{"compound": "chromium carbide (Cr23C6)", "space_group": "Fm-3m, cubic", "method": "PBEsol", "density of states N(E) averaged over approximately E_F ± 0.4 eV [states/eV per atom]": 0.837}
{"compound": "Sc5Ni2Sn intermetallic", "space_group": "Fmmm, orthorhombic", "system": "neutral Ni_Sn center, supercell of 32 atoms", "method": "PBEsol", "density of states N(E) averaged over approximately E_F ± 0.4 eV [states/eV per atom]": 1.185}
{"compound": "W2NiIr3Co2 intermetallic", "space_group": "Pm, monoclinic", "method": "v2-sregTM", "density of states N(E) averaged over approximately E_F ± 0.4 eV [states/eV per atom]": 0.759}
{"compound": "ScHfRuIr", "space_group": "Imm2", "method": "r²SCAN", "density of states N(E) averaged over approximately E_F ± 0.4 eV [states/eV per atom]": 0.266, "Voigt–Reuss–Hill shear modulus [GPa]": 98.77, "E_Hill [GPa]": 253.5, "isotropic Poisson ratio (VRH)": 0.283, "polycrystalline P-wave velocity [km s⁻¹]": 5.048, "S-wave velocity of the polycrystalline material [km s⁻¹]": 2.776}